## P at a subsurface interstitial site of the Si/Ti-terminated Ti5Si3(0001) surface, 2.1 P atoms/nm², lowest-energy site within 2.15 Å below the surface
RPBE on rescaled rev-vdW-DF2 geometries results
remark: the same calculation in rev-vdW-DF2 missed its lab check on pure metals
absorption energy (P taken from gaseous PH3 minus 3/2 H2, negative if exothermic): -1.99 eV
energy relative to P on the surface: -0.36 eV

## subsurface interstitial Si under the Al-terminated γ-TiAl(110) surface, indices of the four-atom cell, 1.5 Si atoms/nm², most stable site 2.15 to 5 Å deep
BEEF-vdW on rescaled rev-vdW-DF2 geometries results
remark: the same calculation in rev-vdW-DF2 missed its lab check on pure metals; a whole plane shifted sideways, so it may depend on the slab's size; metastable, as a structure with a displaced host atom lies over 1 eV lower
absorption energy (Si taken from solid Si, negative if exothermic): 2.95 eV

## O at a subsurface interstitial site of the Ni-terminated δ-phase Ni2Si(100) surface, b < a < c setting, O coverage 1.9 nm⁻², lowest-energy site ≤ 2.15 Å deep
rev-vdW-DF2 results
remark: this method missed its lab check on pure metals; the clean slab may be magnetic; a whole plane shifted sideways, so it may depend on the slab's size
absorption energy (O taken from gaseous H2O minus H2, negative if exothermic): 1.96 eV

## subsurface interstitial F under the Rh(110) surface, 1.6 F atoms/nm², most stable site 2.15 to 4.3 Å deep
rev-vdW-DF2 results
remark: this method missed its lab check on pure metals
absorption energy (F taken from gaseous HF minus ½ H2, negative if exothermic): 5.29 eV
energy relative to F on the surface: 5.55 eV

## H absorbed interstitially below the ferromagnetic Ni(100) surface, 1.8 H atoms/nm², lowest-energy site within 2.15 Å below the surface
BEEF-vdW on rescaled rev-vdW-DF2 geometries results
remark: the same calculation in rev-vdW-DF2 missed its lab check on pure metals
absorption energy (H taken from gaseous ½ H2, negative if exothermic): 0.38 eV
energy relative to H on the surface: 0.66 eV

## interstitial fluorine just below the scandium-terminated (010) surface of ScSi, axis convention c < a < b, Γ_F = 1.7 nm⁻², preferred site between 2.15 and 4.3 Å deep
RPBE on rescaled rev-vdW-DF2 geometries results
remark: the same calculation in rev-vdW-DF2 missed its lab check on pure metals
absorption energy (F taken from gaseous HF minus ½ H2, negative if exothermic): -0.14 eV
energy relative to F on the surface: 1.92 eV